DFT results

Q: What does HSE12s give for the (001) surface of CaSnF6 (Fm-3m) (8.4 Å film)?
A: The calculated Eg is 8.18 eV.

Task: estimate the HSEsol result for the (100) surface plane of barium mercury antimonide Ba2HgSb2 (Cmc21, no. 36) (9.7 Å thick) (remark: doubtful: it includes the strain energy of another functional's geometry).
Answer: γ_surf 0.59 J/m2

Q: What does rSCAN give for aluminum on the tin site in intermetallic MoSn2 (I4/mcm, no. 140) (1 out of 16)?
A: The mean density of states in a window of roughly ±0.4 eV centred on EF is 0.478 states/eV per atom.

Q: What does MACE-MPA-0 (machine-learned potential) give for VCr5 (Cmmm)?
A: The bulk modulus is 236 GPa.

Task: estimate the SOGGA result for the (110) surface plane of cesium platinum telluride Cs2Pt3Te4 (Fmmm, no. 69) (12.1 Å thick).
Answer: work function 3.87 eV

Task: estimate the PET-OMat-S (machine-learned potential) result for intermetallic Ru4RhNi (P3m1, no. 156).
Answer: cell volume per atom 13.4 Å³/atom

Q: What does DFT-PBEsol give for the niobium tungsten molybdenum carbide NbW4MoC6 (P-6m2, no. 187)?
A: The mean density of states in a window of roughly ±0.4 eV centred on EF is 0.278 states/eV per atom.

Q: What does DFT (r2SCAN) give for intermetallic Ni2CuAl4 (Amm2, no. 38)?
A: The mean density of states in a window of roughly ±0.2 eV centred on EF is 0.335 states/eV per atom.

Task: estimate the SG4 result for the (100) surface of Pb3CdS4 (Imm2) (6.1 Å film).
Answer: conduction band minimum below the vacuum level 4.23 eV

Q: What does SevenNet-0 (machine-learned potential) give for intermetallic CaPdNiAl5 (Imm2, no. 44) (remark: without LO-TO splitting)?
A: The maximum zone-center phonon frequency (no LO-TO splitting) is 412 1/cm.

Q: What does rVV10 give for MoSeTe (Imm2, no. 44)?
A: The bulk modulus is 43 GPa.

Q: What does TPSS give for A15 IrTi3 (Pm-3n, no. 223)?
A: The mean density of states in a window of roughly ±0.4 eV centred on EF is 1.312 states/eV per atom.